First-principles data

- C16H15NO3S2 (P-1, No. 2), O vacancy defect, Wyckoff position 2i (0.31, 0.59, 0.28), chemical potentials set by the decomposition products: r2SCAN+rVV10 with HSE06 band edges formation energy with Fermi level at valence band top (charge 0) -0.02 eV, formation energy with Fermi level at valence band top (charge -1) 2.85 eV, formation energy with Fermi level at valence band top (charge -2) 6.23 eV
- BiSe2 (bismuth selenide) (C2/m, No. 12), substitutional N on the Se site, crystallographic site 4i, (x, y, z) = (0.42, 0, 0.04): r2SCAN+rVV10 with HSE06 band edges transition level above valence band (0/-1) 0.29 eV, transition level below conduction band (0/-1) 0.50 eV
- Mn(OH)Br (C2/m, No. 12): r2SCAN+U+rVV10 layer spacing in the crystal 5.59 Å, shortest contact between layers 2.74 Å
- w-AlN, C-Mg pair (C_N–Mg_Al): DFT-HSE06 (remark: C_N–Mg_Al(+5) can rearrange into a lower defect; C_N–Mg_Al(+5) may not be converged; C_N–Mg_Al(+4) can rearrange into a lower defect; C_N–Mg_Al(+4) may not be converged) transition level above valence band (+5/+4) 0.02 eV, transition level below conduction band (+5/+4) 5.58 eV